According to TASK, an ordinary Ge–Ge bond carrying an added O atom near the GeO2/Ge(001) interface, with the GeO2 nitrided (distance from interface 2 into the Ge: 1.1 Å) (remark: one site in one model; one charge is only metastable; the defect moves or rebonds away from this site; the same calculation in HSE06 missed its lab check) has a trap energy E_T − E_V for the +1/0 transition, referenced to the Ge valence band of -1.62 eV.